Simulation summary

[r2SCAN+U] FeAlF5(110) slab (Immm), terminated by a half-occupied layer of F, with F and FeAlF2 beneath: local magnetic moment of the topmost Fe atoms = 3.45 μB